Calculated properties

(0001) face of bare ruthenium, ordered monolayer of the phosphonic acid C6H7O3P (R-PO(OH)2 → RPO3* + H2, R = phenyl), 3.97 molecules per nm², 2 per cell by BEEF-vdW on rev-vdW-DF2 geometries (remark: this kind of calculation missed its lab check; such changes were mostly too negative) => overlayer-induced change in work function ΔW -1.08 eV
bare monoclinic HfO2(-111), ordered monolayer of the thiol C12H26S (R-SH → RS* + H*, R = dodecyl, H* on a surface anion), 4.58 molecules per nm², 2 per cell by BEEF-vdW on rev-vdW-DF2 geometries (remark: this kind of calculation missed its lab check; such changes were mostly too negative; protons moved, so the layer isn't quite the equation's product) => coating-induced vacuum level shift without band bending -0.65 eV
(111) face of bare copper, ordered monolayer of the sulfonic acid C10H5F17O3S (R-SO3H → RSO3* + ½ H2, R = 1H,1H,2H,2H-perfluorodecyl), 3.64 molecules per nm², 2 per cell by BEEF-vdW on rev-vdW-DF2 geometries (remark: this kind of calculation missed its lab check; such changes were mostly too negative) => overlayer-induced change in work function ΔW 1.05 eV
(110) face of bare tungsten, ordered monolayer of the phosphonic acid C4H11O3P (R-PO(OH)2 → RPO3H* + ½ H2, R = butyl), 4.04 molecules per nm², 2 per cell by optB88-vdW on rev-vdW-DF2 geometries (remark: this kind of calculation missed its lab check; such changes were mostly too negative; noisy by about 0.05 eV) => overlayer-induced change in work function ΔW -2.93 eV
pristine Cu$_2$O(111), ordered monolayer of the carboxylic acid C13H26O2 (R-COOH → RCOO* + H*, R = dodecyl, H* on a surface anion), 3.23 molecules per nm², 1 per cell by r2SCAN+rVV10 on rev-vdW-DF2 geometries (remark: this kind of calculation missed its lab check; such changes were mostly too negative; a non-stoichiometric surface may be more stable; protons moved, so the layer isn't quite the equation's product; includes a rearrangement of the surface) => coating-induced vacuum level shift without band bending -1.19 eV
(110) face of bare molybdenum, ordered monolayer of the amine C18H39N (R-NH2 → RNH2*, R = octadecyl), 4.09 molecules per nm², 2 per cell by optB88-vdW on rev-vdW-DF2 geometries (remark: this kind of calculation missed its lab check; such changes were mostly too negative; noisy by about 0.05 eV) => overlayer-induced change in work function ΔW -2.51 eV
bare α-Al2O3(0001), ordered monolayer of the sulfonic acid C6H6O3S (R-SO3H → RSO3* + H*, R = phenyl, H* on a surface anion), 3.41 molecules per nm², 2 per cell by BEEF-vdW on rev-vdW-DF2 geometries (remark: this kind of calculation missed its lab check; such changes were mostly too negative) => coating-induced vacuum level shift without band bending -0.52 eV
pristine (-111) facet of monoclinic-phase ZrO$_2$, ordered monolayer of the carboxylic acid C19H38O2 (R-COOH → RCOO* + H*, R = octadecyl, H* on a surface anion), 2.25 molecules per nm², 1 per cell by r2SCAN+rVV10 on rev-vdW-DF2 geometries (remark: this kind of calculation missed its lab check; such changes were mostly too negative) => coating-induced vacuum level shift without band bending -1.21 eV
anatase-type TiO$_2$ with a clean exposed (101) plane, ordered monolayer of the phosphonic acid C11H25O4P (R-PO(OH)2 → RPO3H* + H*, R = 11-hydroxyundecyl, H* on a surface anion), 5.17 molecules per nm², 2 per cell by BEEF-vdW on rev-vdW-DF2 geometries (remark: this kind of calculation missed its lab check; such changes were mostly too negative; protons moved, so the layer isn't quite the equation's product) => coating-induced vacuum level shift without band bending -0.75 eV
(111) face of bare silver, ordered monolayer of the phosphonic acid C10H6F17O3P (R-PO(OH)2 → RPO3H* + ½ H2, R = 1H,1H,2H,2H-perfluorodecyl), 3.47 molecules per nm², 1 per cell by r2SCAN+rVV10 on rev-vdW-DF2 geometries (remark: this kind of calculation missed its lab check; such changes were mostly too negative) => overlayer-induced change in work function ΔW 1.25 eV
bare Co(0001), ordered monolayer of the amine C18H39N (R-NH2 → RNH2*, R = octadecyl), 5.44 molecules per nm², 2 per cell by r2SCAN+rVV10 on rev-vdW-DF2 geometries (remark: this kind of calculation missed its lab check; such changes were mostly too negative) => overlayer-induced change in work function ΔW -3.31 eV